* fluorinated wurtzite ZnO(10-10), with 11.9 F per nm², surface Zn atom (bonded to O and F, and to C of the adsorbate; 0.1 Å below the adsorbate-free surface's top heavy atom) beside reacted InMe3 (split into C2H6In (on F and O) and CH3 (on Zn)), coverage 0.75 per nm²: r2SCAN ΔSCF on r2SCAN+rVV10 geometries (remark: its lab check passed, but had no case like this; the surface is metastable, as it has a lower form; its calibration, in a metal, may not carry over; other products may be lower) Zn 2p3/2 core-level binding energy (CLBE, from the surface's pre-adsorption vacuum level, aligned to one measured peak) 1028.54 eV